First-principles data

| crystal | space group | case | method | theoretical electronic band gap [eV] |
|---|---|---|---|---|
| Mo4S6TeSe | - | two-dimensional crystal, in-plane εxx = εyy = +3% | GFN1-xTB (tight binding) | 0.84 |
| orthorhombic B4N3As | Imm2, orthorhombic | - | LDA | 0.37 |